Compound, Symmetry, Case, Method, Remark, Result
Si0.5Ge0.5(100)-(2×1):Cl with one Cl per dimer atom, -, "N atom (bonded to 2 C and Hf, and to Si of the surface) of intact adsorbed Hf(NMe2)4, adsorbate coverage of 0.82 per nm²", r²SCAN on r²SCAN+rVV10 geometries, "one random arrangement of the alloy; at best metastable, as a reacted form is lower", "Bader atomic charge q(N) in the electronic ground state -1.49 e; net Bader charge of the core-ionized nitrogen atom, core-hole charge included -1.32 e; increase in the adsorbate's Bader electron population with the core hole (an overestimate of the charge transfer) 0.22"
beta-Si3N4 (0001) (clean surface), -, "surface N atom (bonded to 2 Si, and to Pt of the adsorbate; 0.3 Å below the adsorbate-free surface's top heavy atom) beside reacted Pt(MeCp)Me3 (split into C9H15Pt (on N and Si) and H (on N)), adsorbate coverage of 0.67 per nm²", r²SCAN on r²SCAN+rVV10 geometries, "the surface is metastable, as it has a lower form; other products may be lower", "Bader atomic charge q(N) in the electronic ground state -2.07 e; net Bader charge of the core-ionized nitrogen atom, core-hole charge included -1.60 e"
clean NiSi(010) slab (Miller indices referred to the Pnma cell with b shortest), -, "N atom (bonded to C and Ta) of intact adsorbed Ta(NtBu)(NEt2)3, adsorbate coverage of 0.44 per nm²", r²SCAN on r²SCAN+rVV10 geometries, "the thin slab distorts; the surface is metastable, as it has a lower form; a charge-transfer final state, so the main line may lie higher", "net Bader charge of the core-ionized nitrogen atom, core-hole charge included -1.14 e; increase in the adsorbate's Bader electron population with the core hole (an overestimate of the charge transfer) 0.59"
h-boron nitride, -, "Be–Al complex (BeB–AlB), using measured cell parameters, net charge -1", r²SCAN, -, average net Bader charge of 2 nitrogen atoms at a distance of 2.7 Å from the defect centre -2.27 e; Bader charge of one B atom 2.8 Å from the defect center 2.22 e; average net Bader charge of 2 nitrogen atoms at a distance of 2.8 Å from the defect centre -2.22 e; Bader charge of one B atom 3.1 Å from the defect center 2.22 e; Bader charge of one N atom 3.2 Å from the defect center -2.22 e; Bader charge of one B atom 3.6 Å from the defect center 2.21 e
wurtzite aluminum nitride, P63mc, "Zn–Ga complex (ZnAl–GaAl), in the q = -1 charge state", r²SCAN, -, Bader charge of one N atom 1.2 Å from the defect center -2.05 e; Bader charge of one N atom 2.1 Å from the defect center -2.21 e; average net Bader charge of 2 nitrogen atoms at a distance of 2.5 Å from the defect centre -2.26 e; average net Bader charge of 4 aluminum atoms at a distance of 2.7 Å from the defect centre 2.41 e; average net Bader charge of 2 nitrogen atoms at a distance of 3.1 Å from the defect centre -2.22 e; Bader charge of one N atom 3.4 Å from the defect center -2.27 e
clean Cu(111) surface, -, "N atom (bonded to 3 C, and to Cu of the surface) of intact adsorbed (3-dimethylaminopropyl)dimethylindium, adsorbate coverage of 1.14 per nm²", r²SCAN on r²SCAN+rVV10 geometries, "partly dissociated, with a bond stretched by over 18%; at best metastable, as a reacted form is lower", "Bader atomic charge q(N) in the electronic ground state -1.10 e; net Bader charge of the core-ionized nitrogen atom, core-hole charge included -1.12 e; increase in the adsorbate's Bader electron population with the core hole (an overestimate of the charge transfer) 0.49"
bare TiN(100), -, "N atom (in C2H6N; bonded to 2 C, and to Ti of the surface) of the adsorbed product of the step Sn(NMe2)4 → Sn(NMe2)3* + NMe2*, coverage 0.86 per nm²", r²SCAN on r²SCAN+rVV10 geometries, the product may have lower forms, Bader atomic charge q(N) in the electronic ground state -1.24 e
wurtzite GaN, P63mc, "F on N's site next to In on Ga's site, charge +2, atom: N with 3 Ga at 1.92 to 1.96 Å and 1 In at 2.07 Å, 2.1 Å from the defect", r²SCAN, -, ground-state q_Bader(N) -1.58 e; defect-induced change in the Bader charge on nitrogen 0.03 e
Ru(0001) fully covered with fcc-site H, -, "N atom (in C8H23N2Si; bonded to 2 C and Si) of reacted SiH2(NEt2)2 (turned into C8H23N2Si (with H from the slab, on Ru)), adsorbate coverage of 0.63 per nm²", r²SCAN on r²SCAN+rVV10 geometries, other products may be lower, "Bader atomic charge q(N) in the electronic ground state -1.56 e; net Bader charge of the core-ionized nitrogen atom, core-hole charge included -1.33 e; increase in the adsorbate's Bader electron population with the core hole (an overestimate of the charge transfer) 0.51"